Simulation summary

Pd2AuIn2 in Cmc21 was studied in DFT (r2SCAN), where its plasma frequency equals 5.61 eV, its rms Fermi velocity equals 8.20 ×10⁵ m/s, its resistivity times mean free path equals 13.4 ×10⁻¹⁶ Ω m², its lowest plasma frequency equals 4.67 eV, its highest plasma frequency equals 6.47 eV and its resistivity times mean free path along best axis equals 11.0 ×10⁻¹⁶ Ω m². Within DFT (r2SCAN), CaLa2Ag in Immm is found to have a plasma frequency of 3.19 eV, a rms Fermi velocity of 3.10 ×10⁵ m/s, a resistivity times mean free path of 16.7 ×10⁻¹⁶ Ω m², a lowest plasma frequency of 2.66 eV, a highest plasma frequency of 3.96 eV and a resistivity times mean free path along best axis of 12.2 ×10⁻¹⁶ Ω m². Within DFT (r2SCAN), Y2ScGa2 in P4/mbm is found to have a plasma frequency of 2.00 eV, a rms Fermi velocity of 2.39 ×10⁵ m/s, a resistivity times mean free path of 31.2 ×10⁻¹⁶ Ω m², a lowest plasma frequency of 1.59 eV, a highest plasma frequency of 2.63 eV and a resistivity times mean free path along best axis of 18.6 ×10⁻¹⁶ Ω m². LaGaAl2 in Ama2 was studied in DFT (r2SCAN), where its plasma frequency equals 3.43 eV, its rms Fermi velocity equals 5.40 ×10⁵ m/s, its resistivity times mean free path equals 24.4 ×10⁻¹⁶ Ω m², its lowest plasma frequency equals 2.68 eV, its highest plasma frequency equals 4.54 eV and its resistivity times mean free path along best axis equals 14.2 ×10⁻¹⁶ Ω m². Within DFT (r2SCAN), VNiRh2 in P4/mmm is found to have a plasma frequency of 4.35 eV, a rms Fermi velocity of 4.41 ×10⁵ m/s, a resistivity times mean free path of 12.5 ×10⁻¹⁶ Ω m², a lowest plasma frequency of 3.89 eV, a highest plasma frequency of 4.56 eV and a resistivity times mean free path along best axis of 11.5 ×10⁻¹⁶ Ω m². Within DFT (r2SCAN), Mg6Cu2In in Immm is found to have a plasma frequency of 4.77 eV, a rms Fermi velocity of 7.60 ×10⁵ m/s, a resistivity times mean free path of 17.5 ×10⁻¹⁶ Ω m², a lowest plasma frequency of 4.57 eV, a highest plasma frequency of 4.97 eV and a resistivity times mean free path along best axis of 15.9 ×10⁻¹⁶ Ω m². Within DFT (r2SCAN), Ca3CuSi3 in C2/m is found to have a plasma frequency of 2.58 eV, a rms Fermi velocity of 4.81 ×10⁵ m/s, a resistivity times mean free path of 37.3 ×10⁻¹⁶ Ω m², a lowest plasma frequency of 1.62 eV, a highest plasma frequency of 3.45 eV and a resistivity times mean free path along best axis of 22.2 ×10⁻¹⁶ Ω m². Mg3Ag4Ga in R-3m was studied in DFT (r2SCAN), where its plasma frequency equals 7.49 eV, its rms Fermi velocity equals 12.6 ×10⁵ m/s, its resistivity times mean free path equals 11.3 ×10⁻¹⁶ Ω m², its lowest plasma frequency equals 7.06 eV, its highest plasma frequency equals 7.69 eV and its resistivity times mean free path along best axis equals 10.6 ×10⁻¹⁶ Ω m². LaNi4B in P6/mmm was studied in DFT (r2SCAN), where its plasma frequency equals 3.40 eV, its rms Fermi velocity equals 3.80 ×10⁵ m/s, its resistivity times mean free path equals 17.1 ×10⁻¹⁶ Ω m², its lowest plasma frequency equals 2.32 eV, its highest plasma frequency equals 4.89 eV and its resistivity times mean free path along best axis equals 8.79 ×10⁻¹⁶ Ω m². Within DFT (r2SCAN), ScZn2Ga in P4/mmm is found to have a plasma frequency of 6.34 eV, a rms Fermi velocity of 6.99 ×10⁵ m/s, a resistivity times mean free path of 9.33 ×10⁻¹⁶ Ω m², a lowest plasma frequency of 6.20 eV, a highest plasma frequency of 6.59 eV and a resistivity times mean free path along best axis of 8.53 ×10⁻¹⁶ Ω m². IrPd3Al4 in P4/mmm was studied in DFT (r2SCAN), where its plasma frequency equals 6.34 eV, its rms Fermi velocity equals 8.93 ×10⁵ m/s, its resistivity times mean free path equals 11.2 ×10⁻¹⁶ Ω m², its lowest plasma frequency equals 6.22 eV, its highest plasma frequency equals 6.58 eV and its resistivity times mean free path along best axis equals 11.2 ×10⁻¹⁶ Ω m². Sr5GeSi2 in I4/mcm was studied in DFT (r2SCAN), where its plasma frequency equals 1.34 eV, its rms Fermi velocity equals 2.74 ×10⁵ m/s, its resistivity times mean free path equals 79.2 ×10⁻¹⁶ Ω m², its lowest plasma frequency equals 0.59 eV, its highest plasma frequency equals 1.59 eV and its resistivity times mean free path along best axis equals 55.9 ×10⁻¹⁶ Ω m².